Zr₃Hf₃CN₅ in No. 156, neutral N vacancy (VN) (site 5 of 5), supercell of 36 atoms / LDA / density of electronic states g(E) within roughly 0.4 eV on either side of the Fermi level: 0.269 states/eV per atom
Sc3Se in Pnma, neutral Sc interstitial, 32-atom cell / PBEsol / density of electronic states g(E) within roughly 0.4 eV on either side of the Fermi level: 1.034 states/eV per atom
La2Au3GaAl4 in P-4m2 / MS-PBEl / density of electronic states g(E) within roughly 0.4 eV on either side of the Fermi level: 0.439 states/eV per atom
Hf₄In₂ScN₇ in No. 12, neutral Hf vacancy (VHf) (site 1 of 2), supercell of 28 atoms / GAM / density of electronic states g(E) within roughly 0.4 eV on either side of the Fermi level: 0.176 states/eV per atom
W₂TaS₄Se₂, substitutional Sb on the Ta site (SbTa) in a sheet, 1 out of 5 / TM / density of electronic states g(E) within roughly 0.4 eV on either side of the Fermi level: 0.253 states/eV per atom
SnSi₇C₂ in No. 8, neutral Si vacancy (VSi) (site 7 of 7), supercell of 30 atoms / TPSS / density of electronic states g(E) within roughly 0.4 eV on either side of the Fermi level: 0.119 states/eV per atom
Y₄BSe₃ in No. 65 / r2SCAN / density of electronic states g(E) within roughly 0.4 eV on either side of the Fermi level: 0.269 states/eV per atom / shear modulus (VRH average): 54.89 GPa / E_Hill: 134.1 GPa / Voigt-Reuss-Hill Poisson ratio ν_VRH: 0.222 / polycrystalline longitudinal sound velocity: 5.318 km/s / shear sound speed (polycrystalline): 3.181 km/s
Au₄Sr₅Ge in No. 123 / r2SCAN+D3(BJ) / density of electronic states g(E) within roughly 0.4 eV on either side of the Fermi level: 0.538 states/eV per atom
InTi₃Mg₂ in No. 38 / PBEsol / density of electronic states g(E) within roughly 0.4 eV on either side of the Fermi level: 1.044 states/eV per atom / Ti₅In–Mg₅In mixing energy (Amm2 endmembers as reference): 144.1 meV per atom
Y6Pd4MgGa in I4/mmm / LAK / density of electronic states g(E) within roughly 0.4 eV on either side of the Fermi level: 0.604 states/eV per atom
CrVB₂ in No. 38, neutral B vacancy (Vac_B) (site 2 of 2), supercell of 28 atoms / PBEsol / density of electronic states g(E) within roughly 0.4 eV on either side of the Fermi level: 0.486 states/eV per atom
HfPt3Se5Te3 in P3m1 / rev-vdW-DF2 / density of electronic states g(E) within roughly 0.4 eV on either side of the Fermi level: 0.307 states/eV per atom